Relaxed structures from a DFT study of an N vacancy near the interface of Si2N2O on Si(001)

They can include metastable forms and reference structures, such as a clean host or a free molecule. Learned potentials proposed many of the starting structures, and made any amorphous part.

A periodic cell (H16N99O50Si322, net moment 1 μB), relaxed in HSE06:
487
Lattice="11.5491 11.5491 0 -11.5491 11.5491 0 -0.0578 0.2343 28.0609" pbc="T T T"
O -4.232 7.498 0.09
O 7.354 7.472 0.11
N -0.225 0.227 0.17
N -0.227 11.775 0.166
N -8.042 14.891 0.38
N 3.501 14.876 0.369
Si -2.047 3.902 0.746
Si -5.018 11.501 0.663
Si 6.538 11.502 0.686
Si -2.048 15.459 0.728
Si -5.694 7.654 0.847
Si 5.889 7.63 0.864
Si 1.376 7.776 0.917
Si -10.17 11.893 0.891
Si 1.375 11.885 0.893
Si -6.444 15.249 0.948
Si 5.096 15.247 0.94
Si 1.365 19.328 0.895
Si -1.065 7.806 1.009
Si -1.851 11.651 0.98
Si 9.704 11.652 0.99
Si -1.071 19.359 1.013
Si 2.079 15.574 1.142
Si 2.084 4.024 1.165
Si -9.651 9.816 2.038
Si -1.92 5.869 2.096
Si 5.962 9.649 2.098
Si -5.594 9.659 2.094
Si 1.897 9.816 2.05
Si -5.734 13.358 2.121
Si 5.815 13.364 2.128
Si -1.922 17.418 2.094
Si 5.59 5.717 2.201
Si 5.576 17.275 2.181
Si -2.018 2.058 2.271
Si -1.79 9.68 2.254
Si -2.018 13.61 2.256
Si -1.789 21.231 2.263
Si 1.678 2.085 2.423
Si 1.929 5.99 2.377
Si 1.674 13.638 2.413
Si 1.926 17.54 2.357
Si -3.909 5.821 3.444
Si -7.651 9.765 3.38
Si 3.902 9.762 3.384
Si -7.737 13.465 3.495
Si 3.807 13.467 3.492
Si -3.9 17.366 3.458
Si -0.068 5.779 3.607
Si -3.766 9.62 3.564
Si 7.786 9.62 3.573
Si 0.093 9.752 3.622
Si -3.919 13.54 3.597
Si 7.628 13.541 3.606
Si -0.066 17.329 3.598
Si 0.099 21.301 3.62
Si 3.832 5.936 3.703
Si -0.184 13.594 3.747
Si 3.825 17.484 3.691
Si -0.181 2.042 3.755
Si -3.873 3.946 4.9
Si -3.864 7.708 4.912
Si -0.009 7.769 4.922
Si -7.679 7.901 4.917
Si 3.874 7.904 4.924
Si -7.716 11.595 4.893
Si -3.845 11.581 4.911
Si 3.836 11.596 4.893
Si 7.703 11.581 4.918
Si -7.707 15.433 4.875
Si 3.839 15.434 4.869
Si -3.871 15.488 4.903
Si -3.86 19.257 4.92
Si -0.008 19.317 4.918
Si -0.028 0.075 5.02
Si -0.03 11.628 5.016
Si -0.06 3.949 5.055
Si -0.062 15.5 5.05
Si -1.997 3.938 6.336
Si 1.94 3.895 6.277
Si -5.775 7.802 6.301
Si -1.94 7.751 6.296
Si 1.931 7.787 6.276
Si 5.777 7.807 6.308
Si -9.616 11.621 6.303
Si -5.785 11.61 6.258
Si -1.964 11.597 6.334
Si 1.933 11.62 6.299
Si 5.765 11.611 6.263
Si 9.587 11.594 6.339
Si 1.937 15.445 6.272
Si -5.796 15.491 6.257
Si -1.997 15.49 6.338
Si 5.75 15.488 6.252
Si -1.936 19.302 6.3
Si 1.93 19.336 6.274
Si 1.953 5.828 7.616
Si 5.75 5.848 7.647
Si -5.779 13.559 7.611
Si 5.775 13.56 7.614
Si 1.949 17.377 7.614
Si 5.746 17.39 7.641
Si -1.948 5.84 7.688
Si -9.643 9.698 7.66
Si -5.779 9.723 7.664
Si -1.963 9.677 7.683
Si 1.909 9.699 7.659
Si 5.774 9.727 7.674
Si 9.587 9.677 7.691
Si -9.616 13.546 7.656
Si -1.957 13.547 7.663
Si 1.934 13.546 7.652
Si 9.594 13.545 7.666
Si -1.952 17.394 7.692
Si -0.007 2 8.998
Si -3.88 5.823 9.025
Si 0.024 5.797 8.983
Si 3.836 5.821 9.021
Si -7.711 9.714 9.02
Si -3.881 9.719 9.05
Si -0.01 9.689 9.018
Si 3.84 9.716 9.023
Si -0.008 13.549 8.992
Si -7.691 13.572 8.997
Si -3.881 13.558 9.01
Si 3.859 13.572 8.993
Si 7.675 13.551 9.017
Si -3.881 17.394 9.038
Si 0.021 17.35 8.983
Si 3.833 17.366 9.016
Si -0.009 21.24 9.025
Si 7.672 9.723 9.064
Si 0.023 7.72 10.319
Si -3.883 7.757 10.345
Si 3.843 7.759 10.339
Si 0.018 19.271 10.324
Si 3.835 19.304 10.333
Si 0.011 3.896 10.402
Si -11.554 11.643 10.369
Si -0.005 11.641 10.358
Si -7.702 11.673 10.366
Si -3.876 11.669 10.399
Si 3.852 11.676 10.367
Si 7.684 11.668 10.419
Si 0.008 15.446 10.393
Si 7.688 15.442 10.419
Si -7.72 15.454 10.42
Si -3.875 15.455 10.409
Si 3.833 15.451 10.417
Si -3.88 19.323 10.38
Si -1.917 7.723 11.627
Si -5.804 7.71 11.686
Si 5.737 7.731 11.719
Si 1.933 7.759 11.695
Si -9.624 11.709 11.726
Si -1.923 11.652 11.717
Si 1.925 11.712 11.717
Si 9.639 11.656 11.746
Si -1.905 19.298 11.661
Si 1.926 19.306 11.698
Si -1.91 3.88 11.777
Si 1.909 3.896 11.821
Si -5.807 11.674 11.764
Si 5.745 11.677 11.772
Si -5.801 15.435 11.788
Si -1.924 15.442 11.754
Si 1.907 15.442 11.81
Si 5.755 15.419 11.785
Si -1.902 9.652 12.934
Si -9.632 9.741 12.961
Si -5.814 9.659 12.954
Si 1.925 9.745 12.952
Si 5.724 9.684 12.997
Si -1.866 21.224 12.994
Si -1.958 5.858 13.052
Si 1.93 5.872 13.117
Si -5.801 17.366 13.119
Si -1.962 17.407 13.051
Si 1.93 17.413 13.111
Si 5.764 17.354 13.099
Si -1.855 1.973 13.211
Si -1.878 13.528 13.164
Si -5.811 13.56 13.243
Si -9.645 13.539 13.268
Si 1.903 13.54 13.258
Si 5.744 13.553 13.256
Si -3.855 9.532 14.191
Si 7.703 9.556 14.215
Si -7.732 9.654 14.288
Si 3.794 9.701 14.336
Si 0.015 9.835 14.271
Si -0.048 6.001 14.389
Si -0.05 17.535 14.384
Si 0.061 21.418 14.36
Si -3.859 5.771 14.452
Si 3.851 5.797 14.519
Si -3.8 13.481 14.51
Si 7.756 13.484 14.536
Si -3.863 17.329 14.455
Si 3.869 17.325 14.488
Si 0.014 2.029 14.74
Si -7.737 13.533 14.696
Si 3.808 13.521 14.699
Si -0.024 13.586 14.679
Si -3.841 11.357 15.574
Si 7.736 11.37 15.62
Si -3.932 7.739 15.716
Si 3.78 7.812 15.718
Si -0.015 8.013 15.661
Si -3.933 19.3 15.722
Si 3.798 19.322 15.69
Si -0.009 19.535 15.67
Si -7.625 11.399 15.825
Si -0.007 15.729 15.842
Si -3.731 3.895 15.896
Si 0.005 4.205 15.854
Si 3.835 11.436 15.913
Si -0.086 11.499 15.938
Si -3.734 15.435 15.876
Si 3.788 3.993 16.099
Si 3.81 15.533 16.072
Si 0.061 23.07 16.098
Si -1.988 8.231 16.904
Si -5.634 10.649 16.875
Si 5.894 10.684 16.897
Si -1.986 19.773 16.91
Si -5.882 8.152 17.037
Si 5.666 8.163 17.046
Si 1.856 7.899 17.082
Si 1.875 19.343 17.055
Si -2.157 11.121 17.161
Si 9.45 11.131 17.215
Si -5.656 15.187 17.192
Si 5.895 15.211 17.221
Si -1.823 4.438 17.311
Si 1.772 4.702 17.35
Si -9.399 11.016 17.335
Si 1.852 11.117 17.255
Si -1.837 15.964 17.299
Si 1.794 16.159 17.315
N 1.68 6.358 18.03
N 1.905 9.468 17.982
N -2.446 9.596 18.041
O -2.27 12.55 18.002
N 1.688 17.809 18.022
N 1.989 20.884 17.961
N 9.111 9.588 18.051
O 9.318 12.549 18.073
N -5.469 13.693 18.197
H -1.521 3.363 18.278
N 6.091 13.738 18.256
H -1.529 14.901 18.277
O -6.229 7.248 18.404
O 5.328 7.222 18.391
Si -1.804 18.117 18.448
Si -1.779 6.599 18.461
O 1.476 15.032 18.48
O 1.381 3.683 18.582
N 1.938 12.21 18.607
N -5.263 16.189 18.607
N 6.287 16.232 18.621
Si -5.402 12.006 18.709
Si 6.164 12.043 18.73
N -3.292 7.17 19.077
N -3.307 18.707 19.076
Si 5.468 5.928 19.381
Si -8.317 11.797 19.409
Si 1.716 13.75 19.428
Si 5.487 17.523 19.415
Si 1.405 2.35 19.514
Si -3.257 8.863 19.467
Si 8.294 8.852 19.465
Si -2.727 12.997 19.48
Si 8.843 13.027 19.536
Si -4.974 14.745 19.476
Si 6.624 14.807 19.504
N -0.536 7.062 19.645
N -6.713 11.224 19.601
N 4.858 11.22 19.599
N -0.553 18.531 19.64
Si 1.628 20.944 19.635
Si 1.113 6.593 19.691
Si 1.651 9.479 19.686
Si 3.318 11.9 19.714
N -8.441 13.527 19.713
Si 1.1 18.068 19.67
N 4.049 5.081 19.893
H -3.656 6.688 19.892
O -4.747 9.39 19.917
O 6.813 9.397 19.918
N -4.067 12.008 19.868
N 7.489 12.039 19.897
H -3.683 18.222 19.884
O 0.044 21.122 19.936
O 0.076 9.668 20.041
N 3.356 13.606 19.975
N -3.373 14.541 19.966
N 8.215 14.581 20.003
N 4.097 16.686 20.005
N 2.104 7.937 20.332
N 2.086 19.428 20.334
O -1.449 12.732 20.438
N -9.177 10.706 20.465
O 10.09 12.786 20.536
Si -7.591 14.863 20.48
N 2.525 10.641 20.613
Si -0.713 8.414 20.723
Si -6.05 10.027 20.734
Si 5.509 10.014 20.742
O -6.018 14.51 20.714
Si 4.103 14.969 20.664
Si -0.728 19.904 20.693
N 1.334 5.382 20.826
O 6.198 6.428 20.809
O -5.297 6.485 20.816
O 5.688 14.658 20.836
N 1.334 16.847 20.788
N -2.332 8.804 20.934
N 0.79 14.038 20.941
N -2.332 20.339 20.928
N 0.677 2.635 21.078
Si 3.023 5.441 21.198
Si 2.986 17.027 21.25
N -6.843 8.602 21.419
N 4.73 8.59 21.414
Si -4.07 11.878 21.587
Si 7.473 11.875 21.608
Si -0.73 13.627 21.587
Si -0.81 2.159 21.71
Si -3.155 14.8 21.668
Si 8.319 14.816 21.733
N 3.019 3.822 21.788
Si 3.084 8.124 21.783
O -1.547 15.047 21.77
Si 1.337 15.44 21.796
Si 3.055 19.682 21.787
O -1.642 3.557 21.922
Si 1.303 4.003 21.857
N 3.052 15.433 21.887
N -5.532 11.127 21.987
N 6.006 11.124 21.997
Si 5.892 7.433 22.084
Si -5.661 7.458 22.094
H -3.932 15.956 22.103
H -4.036 4.4 22.16
O -0.052 8.189 22.193
Si -9.182 10.843 22.163
O -0.058 19.723 22.162
Si 2.413 10.768 22.288
N -2.85 10.979 22.338
N 8.695 10.972 22.356
N 3.119 6.559 22.466
Si -2.88 9.296 22.477
Si 8.676 9.286 22.473
N -3.532 13.312 22.482
N 7.988 13.3 22.523
N 3.047 18.145 22.52
O -7.957 11.748 22.609
N 7.167 8.45 22.717
N -4.399 8.479 22.733
O 1.065 11.42 22.841
O -10.497 11.504 22.787
O 3.597 11.708 22.764
N -9.024 9.317 22.889
N 2.582 9.236 22.973
Si -6.46 11.877 23.185
Si 5.121 11.865 23.235
N -0.813 12.974 23.204
N -0.847 1.447 23.287
Si -2.428 12.267 23.403
Si 9.099 12.257 23.44
N -6.393 13.58 23.38
N 5.149 13.577 23.387
H -5.513 14.074 23.382
H 6.028 14.069 23.434
N 0.792 15.807 23.439
N 0.82 4.343 23.506
N -6.177 6.384 23.457
N 5.391 6.402 23.478
H -4.794 8.836 23.602
H 6.788 8.758 23.612
Si -0.467 19.614 23.726
Si -0.466 8.087 23.758
Si 0.794 1.108 23.896
O -3.61 6.055 23.867
N -1.833 9.138 23.913
Si 0.797 12.633 23.882
O -3.603 17.593 23.873
N -1.028 18.043 23.95
N -1.827 20.67 23.91
Si 3.782 5.982 23.977
N -1.032 6.519 23.989
N -9.365 13.696 23.969
N 2.18 13.679 23.961
Si 3.767 17.523 23.99
Si -7.679 14.164 24.29
Si 3.854 14.152 24.302
N 3.501 4.321 24.402
N 3.481 15.865 24.441
Si -0.237 16.651 24.431
Si -0.235 5.144 24.508
Si -5.032 5.981 24.612
Si 2.203 9.351 24.631
Si -5.02 17.527 24.625
Si 2.166 20.927 24.563
Si 1.904 3.694 24.685
Si 1.878 15.233 24.675
Si -2.362 5.945 24.846
N -6.216 11.369 24.793
N 5.412 11.362 24.832
Si -2.345 17.483 24.837
N 0.887 19.756 24.792
N 0.872 8.232 24.85
H -9.82 10.702 24.889
H 1.806 10.698 24.924
N -3.04 11.581 24.905
N 8.504 11.558 24.932
N -1.674 15.902 25.031
N -1.674 4.371 25.063
H -6.431 10.434 25.109
H 5.212 10.423 25.145
Si -2.36 10.047 25.277
Si 9.207 10.031 25.284
O -5.007 16.038 25.259
O 6.553 16.044 25.261
N 3.188 6.79 25.395
O 0.549 12.249 25.44
N 3.205 18.336 25.408
O -10.977 12.271 25.461
O -8.118 9.302 25.654
O 3.47 9.291 25.719
O -5.138 7.143 25.753
O 6.445 7.132 25.776
Si 1.501 7.012 25.895
N 0.68 17.083 25.87
Si 1.51 18.544 25.855
N 0.631 5.587 25.96
Si -6.145 12.538 26.049
N 4.117 13.629 25.97
N -7.428 13.653 25.967
O -3.483 9.202 26.106
O 8.101 9.184 26.13
Si 5.416 12.538 26.076
N -4.692 13.51 26.136
N 6.863 13.515 26.152
N 1.646 3.291 26.349
O -2.678 6.686 26.256
O -1.158 10.496 26.284
N -1.759 13.29 26.328
N 9.787 13.285 26.333
N 1.628 14.792 26.341
O -2.637 18.223 26.253
O -1.126 22.041 26.269
Si -3.298 12.539 26.372
Si 8.251 12.532 26.388
Si -1.786 3.429 26.475
Si -0.582 12.025 26.541
Si 10.974 12.028 26.544
Si -1.786 14.982 26.458
Si -3.88 7.724 26.597
Si 3.557 7.947 26.641
Si -4.673 15.172 26.613
Si 6.882 15.179 26.619
Si -3.842 19.253 26.617
Si 3.53 19.531 26.616
Si -8.604 14.01 27.153
Si 2.936 13.985 27.15
Si 0.792 4.439 27.294
Si 0.798 15.975 27.259
N -3.175 3.874 27.396
N 2.003 7.701 27.399
O -6.101 11.675 27.442
N -3.176 15.423 27.379
N 1.97 19.262 27.365
O 5.448 11.684 27.472
O -5.753 15.771 27.613
O 5.79 15.774 27.607
N -0.755 3.956 27.729
O 4.721 8.01 27.724
O -6.865 8.077 27.711
H -1.532 8.166 27.658
N -0.759 15.538 27.703
H -1.542 19.728 27.665
O -9.154 12.593 27.789
O 2.397 12.568 27.792
N -3.415 11.85 28.007
N 8.138 11.847 28.022

A periodic cell (H16N99O50Si322, charge -1), relaxed in HSE06:
487
Lattice="11.5491 11.5491 0 -11.5491 11.5491 0 -0.0578 0.2343 28.0609" pbc="T T T"
O -4.231 7.498 0.089
O 7.352 7.475 0.111
N -0.225 0.226 0.166
N -0.227 11.773 0.167
N -8.043 14.892 0.375
N 3.501 14.875 0.37
Si -2.045 3.901 0.739
Si -5.019 11.502 0.662
Si 6.538 11.501 0.684
Si -2.048 15.459 0.73
Si -5.692 7.653 0.845
Si 5.886 7.629 0.863
Si 1.376 7.774 0.913
Si -10.171 11.896 0.885
Si 1.374 11.883 0.894
Si -6.448 15.249 0.946
Si 5.096 15.245 0.94
Si 1.367 19.328 0.895
Si -1.065 7.805 1.009
Si -1.852 11.65 0.979
Si 9.704 11.652 0.984
Si -1.07 19.359 1.014
Si 2.079 15.572 1.142
Si 2.08 4.026 1.154
Si -9.65 9.818 2.035
Si 1.897 9.814 2.049
Si -1.919 5.867 2.094
Si 5.961 9.648 2.097
Si -5.594 9.658 2.092
Si -5.735 13.359 2.121
Si 5.816 13.362 2.128
Si -1.921 17.418 2.095
Si 5.59 5.715 2.201
Si 5.578 17.274 2.18
Si -2.017 2.058 2.267
Si -1.79 9.679 2.255
Si -2.017 13.609 2.257
Si -1.788 21.232 2.261
Si 1.679 2.088 2.418
Si 1.929 5.988 2.374
Si 1.674 13.636 2.414
Si 1.927 17.539 2.357
Si -3.907 5.82 3.443
Si -7.65 9.764 3.379
Si 3.902 9.762 3.384
Si -7.739 13.465 3.494
Si 3.808 13.466 3.492
Si -3.9 17.366 3.458
Si -0.066 5.779 3.606
Si -3.766 9.62 3.564
Si 7.786 9.62 3.572
Si 0.093 9.751 3.622
Si -3.919 13.539 3.597
Si 7.631 13.54 3.605
Si -0.064 17.328 3.599
Si 0.1 21.302 3.618
Si 3.831 5.934 3.702
Si -0.184 13.593 3.748
Si 3.827 17.483 3.691
Si -0.18 2.042 3.751
Si -3.871 3.945 4.9
Si -3.862 7.707 4.912
Si -0.008 7.768 4.921
Si -7.677 7.901 4.917
Si 3.874 7.903 4.924
Si -7.715 11.594 4.893
Si -3.845 11.58 4.912
Si 3.837 11.595 4.893
Si 7.705 11.58 4.918
Si -7.707 15.432 4.874
Si 3.84 15.433 4.869
Si -3.87 15.488 4.904
Si -3.859 19.257 4.92
Si -0.005 19.318 4.917
Si -0.026 0.076 5.019
Si -0.028 11.627 5.017
Si -0.058 3.949 5.054
Si -0.061 15.5 5.051
Si -1.995 3.938 6.336
Si 1.941 3.895 6.278
Si -1.939 7.75 6.296
Si -5.773 7.801 6.302
Si 1.932 7.786 6.277
Si 5.778 7.807 6.308
Si -9.615 11.621 6.303
Si -5.784 11.61 6.259
Si -1.963 11.596 6.334
Si 1.934 11.62 6.3
Si 5.767 11.611 6.264
Si 9.589 11.595 6.338
Si 1.939 15.444 6.273
Si -5.796 15.49 6.257
Si -1.995 15.489 6.338
Si 5.752 15.487 6.252
Si -1.934 19.303 6.299
Si 1.932 19.336 6.275
Si 1.954 5.827 7.618
Si 5.75 5.847 7.648
Si -5.779 13.559 7.612
Si 5.778 13.56 7.616
Si 1.951 17.376 7.614
Si 5.749 17.389 7.643
Si -1.945 5.839 7.689
Si -9.641 9.698 7.661
Si -5.778 9.722 7.666
Si -1.961 9.676 7.684
Si 1.91 9.698 7.66
Si 5.776 9.726 7.675
Si 9.59 9.677 7.691
Si -9.614 13.546 7.658
Si -1.956 13.546 7.664
Si 1.936 13.546 7.653
Si 9.597 13.545 7.667
Si -1.949 17.394 7.691
Si -0.005 2 9.002
Si -3.877 5.822 9.027
Si 0.026 5.796 8.986
Si 3.837 5.821 9.023
Si -7.709 9.714 9.023
Si -0.008 9.688 9.02
Si 3.841 9.716 9.025
Si -0.006 13.548 8.993
Si -7.69 13.572 8.999
Si -3.88 13.558 9.01
Si 3.862 13.572 8.994
Si 7.678 13.552 9.019
Si -3.879 17.395 9.037
Si 0.023 17.351 8.983
Si 3.835 17.367 9.018
Si -0.007 21.242 9.027
Si -3.879 9.718 9.052
Si 7.675 9.724 9.064
Si 0.025 7.719 10.322
Si -3.879 7.755 10.348
Si 3.844 7.759 10.341
Si 0.02 19.271 10.325
Si 3.836 19.304 10.336
Si 0.014 3.895 10.407
Si -11.551 11.644 10.373
Si -0.003 11.641 10.359
Si -7.702 11.673 10.37
Si -3.876 11.668 10.4
Si 3.855 11.677 10.369
Si 7.688 11.669 10.421
Si 0.01 15.446 10.394
Si 7.693 15.442 10.423
Si -7.719 15.454 10.424
Si -3.873 15.455 10.409
Si 3.836 15.451 10.418
Si -3.877 19.324 10.378
Si -1.914 7.72 11.633
Si -5.802 7.71 11.688
Si 5.741 7.734 11.717
Si 1.934 7.758 11.7
Si -9.623 11.71 11.731
Si -1.922 11.652 11.717
Si 1.927 11.712 11.718
Si -1.903 19.298 11.66
Si 1.927 19.31 11.701
Si -1.905 3.878 11.786
Si 1.91 3.895 11.828
Si -5.805 11.676 11.765
Si 5.749 11.679 11.773
Si 9.641 11.657 11.751
Si -5.797 15.437 11.789
Si -1.922 15.442 11.755
Si 1.909 15.443 11.811
Si 5.759 15.42 11.788
Si -1.904 9.652 12.935
Si -9.639 9.742 12.966
Si -5.817 9.659 12.955
Si 1.925 9.745 12.954
Si 5.727 9.686 12.996
Si -1.862 21.222 12.995
Si -1.95 5.855 13.063
Si 1.932 5.872 13.124
Si -5.797 17.37 13.118
Si -1.961 17.408 13.051
Si 1.931 17.414 13.112
Si 5.768 17.355 13.102
Si -1.843 1.97 13.223
Si -1.878 13.528 13.164
Si -5.81 13.562 13.244
Si -9.644 13.538 13.277
Si 1.905 13.541 13.258
Si 5.75 13.554 13.259
Si -3.857 9.533 14.192
Si 7.705 9.557 14.213
Si -7.735 9.662 14.289
Si 3.797 9.704 14.335
Si 0.013 9.835 14.271
Si -0.041 5.991 14.406
Si -0.05 17.54 14.385
Si 0.056 21.436 14.368
Si -3.856 5.77 14.459
Si 3.858 5.798 14.518
Si -3.799 13.482 14.511
Si 7.762 13.484 14.541
Si -3.86 17.33 14.456
Si 3.87 17.329 14.489
Si -7.732 13.537 14.699
Si 3.811 13.523 14.699
Si -0.023 13.587 14.679
Si 0.022 2.025 14.763
Si -3.844 11.358 15.576
Si 7.746 11.368 15.621
Si -3.934 7.741 15.719
Si 3.781 7.816 15.716
Si -0.013 8.015 15.662
Si -3.931 19.303 15.723
Si 3.795 19.328 15.69
Si -0.009 19.542 15.666
Si -7.639 11.405 15.827
Si -0.008 15.731 15.841
Si -3.723 3.895 15.905
Si 0.029 4.199 15.88
Si 3.839 11.438 15.912
Si -0.088 11.501 15.938
Si -3.734 15.436 15.877
Si 3.792 4 16.1
Si 3.811 15.536 16.071
Si 0.081 23.075 16.131
Si -1.988 8.232 16.905
Si -5.643 10.657 16.875
Si 5.9 10.685 16.897
Si -1.983 19.778 16.911
Si -5.886 8.159 17.037
Si 5.666 8.165 17.046
Si 1.858 7.908 17.084
Si 1.871 19.348 17.056
Si -2.162 11.123 17.164
Si 9.46 11.139 17.224
Si -5.657 15.187 17.193
Si 5.895 15.212 17.222
Si -1.812 4.433 17.32
Si 1.852 11.122 17.253
Si -1.839 15.967 17.299
Si 1.792 16.161 17.313
Si 1.795 4.706 17.39
Si -9.396 11.034 17.368
N 1.688 6.383 18.027
N 1.906 9.478 17.981
N -2.448 9.597 18.041
O -2.276 12.553 18.002
N 1.683 17.808 18.018
N 1.987 20.879 17.961
N 9.112 9.591 18.052
O 9.28 12.553 18.073
N -5.464 13.693 18.193
H -1.513 3.359 18.289
N 6.081 13.74 18.258
H -1.534 14.904 18.279
O 5.329 7.227 18.39
O -6.232 7.25 18.402
Si -1.806 18.12 18.447
Si -1.775 6.598 18.462
O 1.472 15.034 18.479
O 1.471 3.756 18.647
N 1.935 12.216 18.604
N -5.271 16.193 18.604
N 6.281 16.234 18.622
Si -5.417 12.008 18.715
Si 6.159 12.045 18.733
N -3.291 7.169 19.075
N -3.31 18.711 19.07
Si 1.283 2.211 19.333
Si 5.448 5.925 19.381
Si -8.332 11.809 19.404
Si 1.711 13.752 19.426
Si 5.483 17.525 19.414
Si -3.26 8.86 19.468
Si 8.293 8.854 19.464
Si -2.741 13.003 19.479
Si 8.834 13.027 19.544
Si -4.998 14.748 19.482
Si 6.618 14.809 19.508
N -0.533 7.066 19.641
N -6.715 11.218 19.604
N 4.85 11.22 19.596
N -0.557 18.528 19.64
Si 1.635 20.942 19.637
Si 1.119 6.59 19.692
Si 1.648 9.483 19.686
Si 3.312 11.903 19.714
N -8.462 13.515 19.684
Si 1.097 18.068 19.668
N 4.031 5.092 19.883
H -3.656 6.684 19.888
O -4.749 9.384 19.922
O 6.811 9.4 19.916
N -4.072 12.005 19.868
N 7.472 12.044 19.904
H -3.7 18.222 19.869
O 0.048 21.116 19.939
O 0.071 9.674 20.036
N 3.349 13.609 19.977
N -3.392 14.544 19.969
N 8.206 14.583 20.009
N 4.09 16.69 20.003
N 2.1 7.947 20.333
N 2.085 19.419 20.334
O -1.459 12.741 20.435
Si -7.645 14.831 20.441
N -9.157 10.684 20.474
N 2.517 10.649 20.614
O 10.044 12.767 20.572
Si -0.711 8.414 20.718
Si -6.058 10.029 20.729
Si 5.504 10.013 20.739
O -6.051 14.519 20.705
Si 4.096 14.973 20.662
Si -0.728 19.904 20.692
N 1.327 5.402 20.846
O 6.194 6.428 20.804
O -5.3 6.483 20.815
O 5.678 14.661 20.838
N 1.328 16.845 20.788
N -2.332 8.802 20.933
N 0.783 14.04 20.941
N -2.332 20.339 20.928
N 0.667 2.616 21.044
Si 3.017 5.427 21.202
Si 2.98 17.032 21.249
N -6.845 8.6 21.422
N 4.727 8.59 21.411
Si -4.075 11.874 21.585
Si 7.462 11.876 21.613
Si -0.739 13.632 21.584
Si -0.797 2.163 21.696
Si -3.167 14.8 21.668
Si 8.314 14.808 21.74
N 3.014 3.812 21.782
Si 1.293 3.969 21.807
Si 3.082 8.118 21.78
O -1.558 15.05 21.77
Si 1.333 15.441 21.794
Si 3.052 19.684 21.786
O -1.655 3.55 21.937
N 3.048 15.435 21.887
N -5.531 11.119 21.992
N 5.995 11.12 21.998
Si 5.887 7.43 22.079
Si -5.662 7.459 22.091
H -3.945 15.951 22.114
H -4.048 4.388 22.168
O -0.052 8.2 22.192
Si -9.185 10.839 22.162
O -0.062 19.716 22.162
Si 2.408 10.766 22.289
N -2.851 10.977 22.338
N 8.681 10.969 22.362
N 3.124 6.558 22.464
Si -2.881 9.294 22.475
Si 8.67 9.285 22.471
N -3.536 13.309 22.482
N 7.966 13.297 22.536
N 3.044 18.144 22.522
O -7.959 11.732 22.633
N 7.162 8.448 22.713
N -4.398 8.475 22.735
O 1.059 11.415 22.845
O -10.501 11.49 22.794
O 3.588 11.707 22.775
N -9.029 9.31 22.893
N 2.584 9.234 22.972
Si -6.459 11.868 23.189
Si 5.115 11.861 23.236
N -0.817 12.976 23.202
N -0.853 1.445 23.284
H -5.52 14.079 23.339
Si -2.431 12.266 23.4
Si 9.098 12.26 23.434
N -6.387 13.569 23.387
N 5.145 13.573 23.39
H 6.026 14.065 23.414
N 0.788 15.806 23.44
N 0.823 4.338 23.489
N -6.178 6.383 23.457
N 5.391 6.403 23.479
H -4.795 8.838 23.6
H 6.774 8.772 23.598
Si -0.469 19.613 23.726
Si -0.466 8.087 23.754
Si 0.787 1.11 23.884
O -3.609 6.056 23.871
N -1.835 9.136 23.914
Si 0.792 12.632 23.879
O -3.602 17.597 23.877
N -1.829 20.668 23.909
Si 3.78 5.976 23.97
N -1.031 6.518 23.981
N -9.363 13.686 23.968
N 2.176 13.678 23.962
Si 3.766 17.522 23.988
N -1.03 18.042 23.954
Si -7.68 14.161 24.277
Si 3.851 14.15 24.3
N 3.505 4.317 24.398
N 3.478 15.863 24.442
Si -0.24 16.649 24.432
Si -0.232 5.137 24.487
Si -5.032 5.98 24.61
Si 2.205 9.349 24.629
Si -5.021 17.53 24.625
Si 2.162 20.926 24.563
Si 1.903 3.69 24.661
Si 1.875 15.231 24.674
Si -2.357 5.945 24.844
N 0.87 8.235 24.849
N -6.207 11.363 24.8
N 5.41 11.36 24.834
Si -2.347 17.483 24.841
N 0.883 19.752 24.795
H -9.83 10.696 24.899
H 1.813 10.697 24.926
N -3.039 11.581 24.905
N 8.503 11.558 24.932
N -1.676 15.901 25.035
N -1.674 4.371 25.058
H -6.43 10.431 25.119
H 5.204 10.422 25.149
Si -2.361 10.046 25.275
Si 9.206 10.033 25.28
O -5.003 16.042 25.263
O 6.548 16.044 25.262
N 3.185 6.784 25.394
O 0.545 12.247 25.439
N 3.204 18.332 25.41
O -10.98 12.276 25.455
O -8.119 9.3 25.655
O 3.472 9.286 25.719
O -5.138 7.14 25.756
O 6.443 7.133 25.779
Si 1.496 7.009 25.889
N 0.678 17.081 25.872
Si 1.508 18.542 25.854
N 0.618 5.592 25.954
Si -6.145 12.54 26.045
N 4.115 13.628 25.97
N -7.427 13.654 25.963
O -3.485 9.203 26.107
O 8.104 9.184 26.132
Si 5.415 12.538 26.075
N -4.69 13.511 26.14
N 6.862 13.514 26.155
N 1.648 3.299 26.336
O -2.673 6.69 26.255
O -1.162 10.494 26.288
N -1.76 13.289 26.334
N 9.785 13.286 26.336
N 1.626 14.79 26.342
O -2.639 18.221 26.258
O -1.127 22.041 26.268
Si -3.299 12.537 26.371
Si 8.25 12.53 26.384
Si -1.785 3.431 26.469
Si -0.584 12.022 26.541
Si 10.974 12.029 26.536
Si -1.787 14.981 26.461
Si -3.878 7.723 26.595
Si 3.554 7.94 26.637
Si -4.673 15.173 26.614
Si 6.882 15.179 26.617
Si -3.843 19.254 26.617
Si 3.53 19.528 26.615
Si -8.606 14.014 27.14
Si 2.934 13.984 27.149
Si 0.791 4.442 27.279
Si 0.797 15.973 27.258
N -3.174 3.877 27.392
N 2 7.698 27.396
O -6.103 11.681 27.444
N -3.176 15.423 27.383
N 1.97 19.259 27.366
O 5.445 11.685 27.474
O -5.751 15.773 27.616
O 5.791 15.772 27.609
N -0.753 3.954 27.725
O 4.714 8.003 27.727
O -6.867 8.074 27.712
H -1.534 8.168 27.66
N -0.759 15.537 27.706
H -1.539 19.725 27.666
O -9.158 12.599 27.784
O 2.396 12.567 27.794
N -3.415 11.848 28.008
N 8.136 11.845 28.021
